Hf2SiGeO8 (C222) / evGW0@PBEsol / calculated band gap 5.83 eV
In2AlAs2Sb (I-4m2), at 3 GPa / r2SCAN0 / calculated band gap 1.89 eV
CaLaPdZn2 (Imm2) / PBEsol / calculated band gap 0.00 eV
TiIr2Zn (P4/mmm) / HSE12 / calculated band gap 0.00 eV
YMoGa (P4/nmm) / HSE06 / calculated band gap 0.00 eV
BaSr2CaTe4 (P2/m) / HSE06 / calculated band gap 2.38 eV
stibnite-type Bi2S3, +0.75% biaxial strain in the (100) plane / GW (G0W0 from r2SCAN) / calculated band gap 1.87 eV [experiment: unstrained Bi2S3 (orthorhombic, Pnma): band gap 1.25 eV]
monoclinic WO3 (P2_1/c) / HSE12s / calculated band gap 2.82 eV [experiment: band gap 2.75 eV (crystalline)]